Calculated properties

Li2TlAsS4 (#121) was studied in OFR2, where its calculated bandgap equals 1.39 eV.

Measurements on HgSe (F-43m) find a formation enthalpy of -10.4 kcal/mol (298 K). Within mBEEF, HgSe (#136) is found to have a ΔE_f of -0.18 eV atom⁻¹.